{"formula": "m-HfO₂(1̄11) with surface hydroxyls present as bridging OH (2.3 nm⁻²) and terminal OH (2.3 nm⁻²)", "case": "reaction O-H* + MoO2Cl2 → O-MoO2Cl* + HCl at a full inhibitor layer of (dimethylamino)trimethylsilane (bound by SiMe3(NMe2) + H* → SiC3H9* + C2H7N; 3.1 per nm²), less one molecule per cell,, 1.31 nm² cell", "xc": "ωB97M-V//r2SCAN+rVV10", "remark": "not checked against measurements; the reference layer relaxed to a lower form", "ΔE, separated reactants → adsorbed products [eV]": -1.13, "reaction energy from the separated reactants to the separated products [eV]": -0.92}